Computed values

Calculations on the gas-phase reaction [Ca(NH2)2]2 → 2 Ca(NH2)2 with a collision-limit estimate on PBE0-D3(BJ) (remark: not checked against measurements) yield a log10 of an upper bound on the high-pressure rate constant in s⁻¹ (200 °C) of -12.0, a log10 of an upper bound on the high-pressure rate constant in s⁻¹ (300 °C) of -6.4 and a log10 of an upper bound on the high-pressure rate constant in s⁻¹ (400 °C) of -2.5.
With a collision-limit estimate on ωB97M-V//PBE0-D3(BJ), we obtain for the gas-phase reaction [BaCl2]2 → 2 BaCl2 (remark: not checked against measurements) a log10 of an upper bound on the high-pressure rate constant in s⁻¹ (200 °C) of -7.1, a log10 of an upper bound on the high-pressure rate constant in s⁻¹ (300 °C) of -2.6 and a log10 of an upper bound on the high-pressure rate constant in s⁻¹ (400 °C) of 0.6.